DFT results

[r2SCAN meta-GGA] amorphous InGaZnO4 of low density (5.53 g/cm³), O atom (bonded to 2 In and 2 Ga; 3.39 Å from the defect) at an O vacancy (charge 0; the missing O was bonded to 2 In and 1 Ga; nearest metals In at 1.5 Å, In at 2.0 Å, Ga at 2.9 Å, Ga at 3.2 Å and In at 3.2 Å) (remark: such values missed their lab check; a learned potential made the glass; the sign means little, as η is near 1): quadrupole coupling C_Q of ¹⁷O = 2.75 MHz, field-gradient asymmetry η = 0.98